Calculated properties

With PET-MAD-S 1.6 (machine-learned potential), we obtain for Ga3BP4 in R3m, No. 160 a heat of formation of -0.3 eV atom⁻¹.
With r2SCAN+D3(BJ), we obtain for LuScCCl2 in P2/m a heat of formation of -1.9 eV atom⁻¹.
Calculations on PN2Cl5 in P1, No. 1 with rVV10 yield a heat of formation of -0.5 eV atom⁻¹.
Calculations on VPd6In in P4/mmm with DFT-PBEsol yield a heat of formation of -0.4 eV atom⁻¹.
With DFT-PBEsol, we obtain for TaNi in P4/nmm, No. 129 a heat of formation of -0.3 eV atom⁻¹.
With GAM, we obtain for CsAlSi in P-6m2, No. 187 a heat of formation of 0.5 eV atom⁻¹.
Calculations on Li2RaPbSe4 in I-42m with DFT-HSE06 yield a heat of formation of -1.2 eV atom⁻¹.
Calculations on Pb3Si2 in R-3m with DFT-r2SCAN yield a heat of formation of 0.4 eV atom⁻¹.
Calculations on CsKAgSb in P21/m, No. 11 with rev-vdW-DF2 yield a heat of formation of -0.4 eV atom⁻¹.
Calculations on Zn2Si2P2SbAs in P1, No. 1 with DFT-PBEsol yield a heat of formation of -0.2 eV atom⁻¹.
With SCAN, we obtain for La2LuSnN in P4/mmm, No. 123 (remark: doubtful: it includes the strain energy of another functional's geometry) a heat of formation of -1.1 eV atom⁻¹.
Calculations on vanadium trioxide (V2O3) in Immm, No. 71 with DFT-PBEsol yield a heat of formation of -2.3 eV atom⁻¹. Measurements on V2O3 (R-3c) find a formation enthalpy of -1213 kJ/mol (298 K).